Computed values

H interstitial in an amorphous Ga-Zn mixed oxide (Ga:Zn = 1:5 by moles of metal), number of atoms: 150, sample index: 7 / HSE (remark: a learned potential made the glass; not checked against measurements; the RPA puts such levels lower in energy) / (+1/-1) transition level below the conduction band minimum (most stable site for each charge state, hydride only for charge -1) -0.64 eV / CTL (+1/-1) depth from the CBM, most stable site at each charge -0.46 eV
Na and Sc co-doped wurtzite ZnO (4.17% and 4.17% of cation sites, respectively), stress-free, Zn44Na2Sc2O48 SQS supercell, one configuration / r²SCAN (remark: the same calculation in HSE06 missed its lab check) / calculated band gap (counting any defect levels) 1.39 eV
Si3Ge in the P-4m2 structure with 3.12% substitution of Ge by B (3.8×10²⁰ cm⁻³), non-SOC calculation, ordered alloy host at its undoped r2SCAN lattice constants, periodic neutral impurity array / TASK on r²SCAN geometries (remark: not checked against measurements) / rigid-band EV − EF of the undoped host at the same hole density 0.209 eV / rigid-band density of states at the Fermi level of the undoped host at the same hole concentration 3e+21 per eV per cm³
Ge(100)-(2×1) with one H on each dimer atom and adsorbed CF2, associative (non-dissociative) adsorption at 0.78 nm⁻² / r²SCAN+rVV10 (remark: at best metastable, as a reacted form is lower in r2SCAN+rVV10) / adsorption-induced deformation energy of the surface 0.53 eV / adsorbate strain energy (distortion/interaction analysis) 0.07 eV / adsorbate-slab interaction energy, excluding deformation energies -0.95 eV / nonlocal vdW term of the adsorption energy -0.15 eV / adsorption ΔZPE 0.06 eV / harmonic wavenumber of the highest-frequency adsorbate mode 1172 cm^-1
intermediate in the aqueous cleavage of the Si-F bond of Si(OH)3-F by water (helped by HF), 3 further explicit waters, etchant at 1 mol/L, associative path; at this point: adduct / ωB97M-V/SMD//B3LYP-D4 / Wiberg bond order between the central Si and the leaving F 0.50 / charge of the central Si in Knizia's intrinsic atomic orbital scheme 1.92 e / IAO charge on the leaving F -0.65 e
a-InGaZnO4 (cooling rate 3 K/ps), Zn atom (bonded to 4 O; 3.16 Å from the defect) at an O vacancy (charge 0; the missing O was bonded to 2 In and 1 Ga; nearest metals Ga at 1.5 Å, In at 1.8 Å, In at 2.4 Å, Zn at 3.2 Å and Zn at 3.2 Å) / r²SCAN (remark: such values missed their lab check; a learned potential made the glass) / zinc-67 quadrupolar coupling C_Q 20.3 MHz / EFG asymmetry parameter η 0.57
alpha-quartz SiO2 in P3_221, trigonal, complex formed by a substitutional As impurity at the Si site and a substitutional N impurity at the O site (As_{Si}–N_{O}), charge -1, spin 1/2, about C1 symmetry, nucleus: O with 1 Si at 1.60 Å and 1 As at 1.95 Å, 1.95 Å from the atom with the most spin / PBEsol on HSE06 geometries (remark: this charge is never the stable one) / ¹⁷O hyperfine coupling (Axx + Ayy + Azz)/3 -95.7 MHz / ¹⁷O dipolar hyperfine coupling T (A∥ = a_iso + 2T) -36.0 MHz / Voronoi atomic spin population ρ 0.221 electrons
non-crystalline Ga-Zn oxide of metal composition Ga:Zn = 5:1, Ga atom (bonded to 5 O; 3.13 Å from the defect) at an O vacancy holding one H (charge -1; as H on metal; the missing O was bonded to 3 Ga; nearest metals Ga at 1.6 Å, Ga at 1.8 Å, Ga at 2.1 Å, Ga at 3.4 Å and Ga at 3.4 Å) / LAK on r²SCAN geometries (remark: such values missed their lab check; a learned potential made the glass; metals trap two of the electrons, and in HSE06 such forms are almost never as stable as charge +1) / ⁷¹Ga quadrupolar coupling constant C_Q 8.8 MHz